formula	symmetry	system	method	result
Mn3Al	P63/mmc	using the Mn3Ga cell parameters	PBEsol+DMFT	largest long-lived d-shell local moment in the paramagnetic state 1.349 Bohr magnetons; largest instantaneous d-shell magnetic moment 2.355 Bohr magnetons; ratio of the quasiparticle effective mass to the band mass 3.045
Ru2Al3Ga	C2	-	PBEsol+DMFT	largest long-lived d-shell local moment in the paramagnetic state 0.000 Bohr magnetons; largest instantaneous d-shell magnetic moment 1.417 Bohr magnetons
TiVO4	Pmn21	using the VWO4 cell parameters	PBEsol+DMFT	largest long-lived d-shell local moment in the paramagnetic state 0.710 Bohr magnetons; largest instantaneous d-shell magnetic moment 1.588 Bohr magnetons; ratio of the quasiparticle effective mass to the band mass 2.154
Ta3CrAl2C2	P3m1	biaxial ε_∥ = +3%, (0001) plane	PBEsol+DMFT	largest long-lived d-shell local moment in the paramagnetic state 0.442 Bohr magnetons; largest instantaneous d-shell magnetic moment 2.023 Bohr magnetons; ratio of the quasiparticle effective mass to the band mass 1.203
Y3Co7Ni2	R-3m	-	PBEsol+DMFT	largest long-lived d-shell local moment in the paramagnetic state 0.472 Bohr magnetons; largest instantaneous d-shell magnetic moment 1.513 Bohr magnetons; ratio of the quasiparticle effective mass to the band mass 1.773
WRuCu	I4mm	-	PBEsol+DMFT	largest long-lived d-shell local moment in the paramagnetic state 0.199 Bohr magnetons; largest instantaneous d-shell magnetic moment 1.514 Bohr magnetons; ratio of the quasiparticle effective mass to the band mass 1.159
CrNi6Bi	P4/mmm	-	PBEsol+DMFT	largest long-lived d-shell local moment in the paramagnetic state 2.991 Bohr magnetons; largest instantaneous d-shell magnetic moment 3.389 Bohr magnetons
C20H12N4NiS8	P-1	under 4 GPa pressure	PBEsol+DMFT	largest long-lived d-shell local moment in the paramagnetic state 0.188 Bohr magnetons; largest instantaneous d-shell magnetic moment 0.999 Bohr magnetons; ratio of the quasiparticle effective mass to the band mass 1.089